crystal & system & functional & remark & Au 4f binding energy minus that of gold substituting for silicon in charge state -1 [eV] \\
\hline
diamond cubic elemental silicon & Auᵢ defect, charge +1, atom: Au with 6 Si at 2.45 to 2.46 Å, part of the defect & HSE06 ΔSCF on r2SCAN geometries & such values missed their lab check, which had only other elements; the reference defect: the ground state's spin is unsure; one k-point can split like atoms by about 0.3 eV; the frozen core may make Au's shifts too large & 1.52 \\